Calculated properties

compound, case, method, remark, "⟨ICOHP⟩ of Br–La bonds, added Br bound to 3 La [eV]", "⟨ICOBI⟩(Br–La), added Br, CN_La = 3"
"hexagonal La₂O₃(0001), initially bare, with 1.7 O per nm² each replaced by 2 Br", cell area 1.20 nm², r2SCAN+rVV10, from a provisional projection, -2.20, 0.37